When MnGaSe3 (space group Cmc2_1) is calculated with r2SCAN+rVV10 (remark: metallic, and in good metals electrons carry most of the heat), the Pugh's ductility index (B/G) is 2.00, the longitudinal acoustic velocity is 3.44 km s⁻¹, the transverse elastic wave velocity vt is 1.88 km s⁻¹, the Debye sound velocity vD is 2.10 km s⁻¹, the Debye characteristic temperature is 220 K and the glass limit of κ_lat is 0.50 W/(m K). When Zr5S4 (space group I4/m) is calculated with r²SCAN (remark: metallic, and in good metals electrons carry most of the heat), the Pugh's ductility index (B/G) is 4.10, the longitudinal acoustic velocity is 4.90 km s⁻¹, the transverse elastic wave velocity vt is 2.10 km s⁻¹, the Debye sound velocity vD is 2.37 km s⁻¹, the Debye characteristic temperature is 258 K and the glass limit of κ_lat is 0.67 W/(m K). We ran r²SCAN on Sc6CoRh2 (space group Fmmm) (remark: metallic, and in good metals electrons carry most of the heat) and found that its Pugh's ductility index (B/G) is 1.87, its longitudinal acoustic velocity is 4.97 km s⁻¹, its transverse elastic wave velocity vt is 2.78 km s⁻¹, its Debye sound velocity vD is 3.09 km s⁻¹, its Debye characteristic temperature is 342 K and its glass limit of κ_lat is 0.81 W/(m K). When MgMn3Se4 (space group Pmn2_1) is calculated with r2SCAN+rVV10, the Pugh's ductility index (B/G) is 3.79, the longitudinal acoustic velocity is 4.16 km s⁻¹, the transverse elastic wave velocity vt is 1.84 km s⁻¹, the Debye sound velocity vD is 2.07 km s⁻¹, the Debye characteristic temperature is 211 K and the glass limit of κ_lat is 0.51 W/(m K).